With PBEsol ΔSCF on r²SCAN+rVV10 geometries, we obtain for a surface O atom (bonded to 3 Hf, and to Ti of the adsorbate; 1.2 Å below the adsorbate-free surface's top heavy atom) beside intact adsorbed TiF4 on hydroxylated monoclinic HfO2(-111) surface (2.3 terminal OH/nm², 2.3 bridging OH/nm²) (adsorbate coverage of 0.76 per nm²) (remark: its lab check passed, but had no case like this) an O 1s BE (vs. E_vac of the adsorbate-free surface, one-point calibration to experiment) of 535.55 eV and an EB(O 1s) − EB(substrate O 1s) of 0.20 eV.